[GFN1-xTB (tight binding)] Ga4P3N (P-43m, #215): volume per atom = 20.1 Å3/atom
[HSE] SnGeS4 (P3m1): calculated lowest direct bandgap = 1.779 eV